Simulation summary

trigonal InGaSSe (space group P3m1), nanosheet, 4 layers by PBE+D3(BJ) (remark: doubtful) => electron affinity χ 5.36 eV
Cs₂NF, thin film exposing the (100) face, about 7 Å thick (on the ordered crystal's own axes), with K for the outermost Cs by DFT (PBEsol) => work function Φ 1.21 eV
rhombohedral CdZn₄S₅(112̄0) surface (space group R3m), 3.8 Å film by DFT (PBE) => ionization potential 6.02 eV
KAlMo2O8 (space group P-3m1), (10-10) surface, 9.7 Å film by HSE06@PBE => ionization potential 7.64 eV
orthorhombic SnSiO₄(010) surface (space group Cmmm), 9.8 Å film by DFT (PBE) => average distance from each atom to its closest neighbor 1.863 angstrom, slab thickness d between the centres of the outermost atoms 8.845 angstrom, minimum interatomic distance 1.737 angstrom
tetragonal SrCaTi₂O₆(100) surface (space group I4̄2m), 5.4 Å film by DFT (PBEsol) => ionization potential 5.68 eV
t-Se, substitutional Sb atom (SbSe), under +1.6% of biaxial strain in the (0001) plane, 1 in 27 by HSE06 hybrid DFT => highest spin moment of any atom 0.036 Bohr magnetons
orthorhombic WMo₂(010) surface (space group Fmmm), 6.7 Å film by DFT (PBEsol) => work function Φ 4.86 eV
rhombohedral GeSiCSn (space group R3m) by PBE+D3 (remark: doubtful: it includes the strain energy of another functional's geometry) => E_f 0.37 eV/atom
trigonal Sn₂PtS₅Se (space group P3m1), substitutional Sb on the Sn site (SbSn) (next to 3 S and 3 Se), 12.5% Sb by rev-vdW-DF2 => calculated energy gap between occupied and unoccupied states 0.000 eV
rhombohedral InAlNSb(112̄0) surface (space group R3m), 7.7 Å film by DFT (PBE) => surface formation energy 0.33 J/m²
hexagonal SiC (space group P6₃/mmc), neutral Si vacancy (VSi), 48-atom cell by optB88-vdW (remark: doubtful) => near-Fermi-level density of states (DOS, window half-width ≈ 0.4 eV) 0.223 states/eV per atom
TaAsP (space group Cm) by PET-MAD-S 1.6 (machine-learned potential) => B_0 136 GPa
orthorhombic ZnSiN2 (space group Pna21), (100) surface, 5.2 Å film by PET-OMat-S (machine-learned potential) => surface formation energy 1.60 J/m²
rock-salt SrO (space group Fm-3m), (001) surface, 7.8 Å film by DFT (PBE) => electron affinity χ 1.26 eV; vs experiment: SrO (Fm-3m): electron affinity 1 eV
tetragonal ZrHfO₄ (space group I4₁/a) by HSE06@PBE => calculated E_g 6.28 eV